Calculated properties

| formula | space group | method | E<sub>form</sub> [eV/atom] |
|---|---|---|---|
| Ni<sub>4</sub>AgRbSe<sub>4</sub> | P4/mmm | r2SCAN+rVV10 | -0.34 |